{"formula": "CaCo2F6 (calcium cobalt fluoride)", "sg": "P-31m", "case": "at 300 K", "xc": "r2SCAN+U", "frequency below which heat is carried (50%) [cm-1]": 68, "frequency below which heat is carried (90%) [cm-1]": 207}
{"formula": "Ta2O5 (tantalum oxide)", "sg": "C2/m", "case": "electrons", "xc": "HSE06 with spin–orbit coupling", "highest power factor over relaxation time (with a coefficient of at least 100 microvolt per K, 300 K) [×10¹⁰ W/(m K² s)]": 6.1, "highest power factor over relaxation time (with a coefficient of at least 100 microvolt per K, 600 K) [×10¹⁰ W/(m K² s)]": 32}
{"formula": "SrZnO2 (strontium zinc oxide)", "sg": "P3_121", "case": "holes", "xc": "r2SCAN with spin–orbit coupling", "highest power factor over relaxation time (300 K) [×10¹⁰ W/(m K² s)]": 14, "highest power factor over relaxation time (600 K) [×10¹⁰ W/(m K² s)]": 22, "highest power factor over relaxation time (900 K) [×10¹⁰ W/(m K² s)]": 23}
{"formula": "MnZrS3", "sg": "P21/m", "xc": "r2SCAN", "isochoric specific heat at 298 K [J/(g K)]": 0.467}